Computed values

TASK on r2SCAN+rVV10 geometries predicts that a shorted capacitor of polar (Pca21) Hf0.5Zr0.5O2 (001) between W(110) electrodes (8 cation planes thick, ordered alloy, bcc W strained to fit the film, abrupt single-domain model, polarization counted from cubic fluorite, with 1/2 O added for each outermost cation at its top interface, at the top electrode) (remark: the same calculation in r2SCAN+rVV10 missed its lab check; includes any change in the interface's bonding) has a switching-induced shift of the electron injection barrier (P away from minus toward the electrode) of 0.34 eV.

r2SCAN+rVV10 predicts that a polar Pca2_1 Hf₀.₅Zr₀.₅O₂(001) slab between the (110) faces of two molybdenum electrodes shorted together (8 cation planes thick, ordered alloy, bcc Mo strained to fit the film, abrupt single-domain model, polarization counted from cubic fluorite, with 1/2 O added for each outermost cation at its top interface, at the top electrode) (remark: this method missed its lab check; includes any change in the interface's bonding) has a switching-induced shift of the electron injection barrier (P away from minus toward the electrode) of -0.09 eV, an n-type Schottky barrier shift for P away from the electrode relative to P toward it, rescaled to a thick ferroelectric layer of -0.09 eV and an effective electrode screening length (λ_eff) of -0.007 angstrom.